Simulation summary

We ran r²SCAN+rVV10 on a V_{Si}⁰ center (site 2 of 2) in Zr2NiSi3 (Fmmm, orthorhombic) (24-atom cell, chemical potentials of the pure elements) and found that its formation energy is 2.03 eV.
We ran rev-vdW-DF2 on a neutral Nb vacancy (6-fold site) in NbCo (P63/mmc) (36-atom cell, Nb-rich) (remark: doubtful: it includes the strain energy of another functional's geometry) and found that its formation energy is 2.34 eV.
When a He_{i}⁰ center in TlSe-type InGaSe2 (I4/mcm, tetragonal) (32-atom cell, chemical potentials of the pure elements) is calculated with HSE (remark: doubtful: it includes the strain energy of another functional's geometry), the formation energy is 0.81 eV.
When a neutral Ge vacancy in YSc2PtGa3Ge2 (Amm2) (36-atom cell, from the pure elements) is calculated with MACE-MPA-0 (machine-learned potential), the formation energy is 1.49 eV.
We ran vdW-DF-C09 on a V_{Ca}⁰ center in Ba3CaMg2 (P4/mmm, tetragonal) (24-atom cell, chemical potentials of the pure elements) (remark: doubtful: it includes the strain energy of another functional's geometry) and found that its formation energy is 1.79 eV.
When a neutral Sb vacancy in In4PAsSb2 (I-42m) (32-atom cell, from the pure elements) is calculated with r²SCAN+D3(BJ)-ATM (remark: doubtful), the formation energy is 2.53 eV.
When a V_{Si}⁰ center in LiTaRuSi (F-43m, cubic) (32-atom cell, chemical potentials of the pure elements) is calculated with DFT-LDA (remark: doubtful: it includes the strain energy of another functional's geometry), the formation energy is 5.09 eV.
We ran GGA-PBEsol on a Co_{Ta}⁰ center (site 2 of 2) in Ta3NbCo12 (P-6m2, hexagonal) (48-atom cell, chemical potentials of the pure elements) and found that its formation energy is 2.29 eV.